Calculations on alpha-Al2O3 [R-3c] with derived from r2SCAN and from AFQMC on cohesion (with the RPA's size correction) yield a volumetric cohesive energy E$_{coh}$/V from auxiliary-field QMC of 0.761 eV/Å³. Calculations on beta-Si3N4 [P63/m] with derived from r2SCAN and from AFQMC on cohesion (with the RPA's size correction) yield a volumetric cohesive energy E$_{coh}$/V from auxiliary-field QMC of 0.585 eV/Å³. Calculations on ZnBe$_{3}$O$_{4}$ [I-42m] with derived from r2SCAN and from AFQMC on cohesion (with the RPA's size correction) yield a volumetric cohesive energy E$_{coh}$/V from auxiliary-field QMC of 0.694 eV/Å³. Calculations on B$_{5}$C$_{2}$ [P2$_{1}$/c] with derived from r2SCAN and from AFQMC on cohesion (with the RPA's size correction) yield a volumetric cohesive energy E$_{coh}$/V from auxiliary-field QMC of 0.930 eV/Å³. Calculations on CaYAlO$_{4}$ [I4mm] with derived from r2SCAN and from AFQMC on cohesion (with the RPA's size correction) yield a volumetric cohesive energy E$_{coh}$/V from auxiliary-field QMC of 0.580 eV/Å³.